Simulation summary

N2O* → N2* + O* on Ir(111) precovered with 9.7 O/nm², 1.03 nm² surface supercell by rev-vdW-DF2 (remark: the layer rearranges into a higher form than its reference, and a lower one may exist; the search may have missed a lower arrangement of the layer) -> stretched N-O bond length in the TS geometry (bond breaking) 1.56 Å, absolute value of the transition-state imaginary frequency, frozen slab 494 cm-1, Bader charge on the adsorbate in the transition state (net) -0.65 e, E_ZPE(TS) − E_ZPE(IS) -0.06 eV
N2O* → N2* + O* on Ru(0001) with 1.9 nm⁻² of preadsorbed 1,3-cyclohexadiene, 1.59 nm² cell, chd: 1,3-cyclohexadiene by rev-vdW-DF2 -> stretched N-O bond length in the TS geometry (bond breaking) 1.69 Å, absolute value of the transition-state imaginary frequency, frozen slab 442 cm-1, Bader charge on the adsorbate in the transition state (net) -1.31 e, E_ZPE(TS) − E_ZPE(IS) -0.03 eV